{"formula": "CuGa₂Al₃O₈", "sg": "P1, No. 1", "xc": "DFT (PBE)", "mean atomic volume [A^3/atom]": 10.3}
{"formula": "LiLaTi₂O₆", "sg": "I-42m, No. 121", "case": "at 9 gigapascals", "xc": "DFT-LDA", "calculated band-gap energy [eV]": 2.18}
{"formula": "TiAg", "sg": "P4/nmm, No. 129", "case": "lattice fixed to that of TiCu", "xc": "DFT (PBEsol)", "average DOS within approximately ±0.2 eV of the Fermi level [states/eV per atom]": 0.466, "average band velocity magnitude at E_F [10⁵ m/s]": 4.768}
{"formula": "GeSi₂C₃", "sg": "P6₃mc, No. 186", "case": "-2.4% equibiaxial strain in (11-20)", "xc": "GFN1-xTB (tight binding)", "effective mass of electrons [mₑ]": 0.61}
{"formula": "Nb₃WMo₃", "sg": "R3m, No. 160", "case": "+1% equibiaxial strain in (0001)", "xc": "DFT-LDA", "average DOS within approximately ±0.2 eV of the Fermi level [states/eV per atom]": 0.838}
{"formula": "TaNbAsP", "sg": "Imm2, No. 44", "case": "+0.75% equibiaxial strain in (001)", "xc": "DFT (PBE)", "remark": "doubtful: the average over energy may be far from the value at the Fermi level itself, and can even change the other way", "average DOS within approximately ±0.2 eV of the Fermi level [states/eV per atom]": 0.173}
{"formula": "VPtS₂Se₂", "sg": "C2/m, No. 12", "xc": "r2SCAN meta-GGA", "average DOS within approximately ±0.2 eV of the Fermi level [states/eV per atom]": 0.414, "electron spin polarization in an energy window around E_F [%]": 60.26, "maximum spin magnetic moment on a single atom [μ_B]": 1.483}
{"formula": "ZrHfTi₂O₈", "sg": "P-1, No. 2", "case": "-1% equibiaxial strain in (001)", "xc": "DFT (PBE)", "mean atomic volume [A^3/atom]": 11.6}
{"formula": "zinc-blende indium phosphide", "sg": "F-43m, No. 216", "xc": "GW (G0W0 from LDA)", "calculated direct band gap [eV]": 1.004, "lab value": "band gap = 1.42 eV"}
{"formula": "ordered Ti₁.₅Hf₁.₅N₄", "sg": "Imm2, No. 44", "xc": "PET-OMAD-S (machine-learned potential)", "lowest Γ-point phonon frequency excluding acoustic modes (imaginary reported as negative) [cm^-1]": -123.3}
{"formula": "low quartz (silica)", "case": "-1% equibiaxial strain in (0001)", "xc": "DFT (PBE)", "energy relative to the unstrained structure [meV/atom]": 0.707, "⟨σ_∥⟩ (tension positive) [GPa]": -0.880}
{"formula": "AgCuNiSn", "sg": "Pmm2", "xc": "PET-OMat-S (machine-learned potential)", "lowest Γ-point phonon frequency excluding acoustic modes (imaginary reported as negative) [cm^-1]": 49.37}
{"formula": "NaEuZn₂", "sg": "P4/mmm, No. 123", "case": "at 1.5 gigapascals", "xc": "DFT (PBE)", "average DOS within approximately ±0.4 eV of the Fermi level [states/eV per atom]": 1.087, "maximum spin magnetic moment on a single atom [μ_B]": 6.562}
{"formula": "dhcp aluminum", "xc": "MEAM (force field)", "remark": "without LO-TO splitting", "maximum zone-center phonon frequency (no LO-TO splitting) [cm^-1]": 307}
{"formula": "Sc₂AlGaO₆", "sg": "R3, No. 146", "case": "+2.4% equibiaxial strain in (0001)", "xc": "DFT (PBE)", "mean atomic volume [A^3/atom]": 10.9}
{"formula": "RuSnS4", "sg": "Cmmm", "xc": "LAK", "calculated band-gap energy [eV]": 0.00}